At the HISS level, interstitial H near SiO2 on Si-strained Si0.5Ge0.5(001) (amorphous SiO2 layer, 0.6 Å away from interface 1, bonded to 1 silicon atom(s) when the charge is +1 and 1 when it is -1) (remark: one site in one model; one charge is only metastable; includes a wider rearrangement of the stack; its rebonding leaves an atom further out short of a bond; the same calculation in HSE06 missed its lab check) shows a transition level above valence band of Si0.5Ge0.5 (0/-1) of 1.01 eV.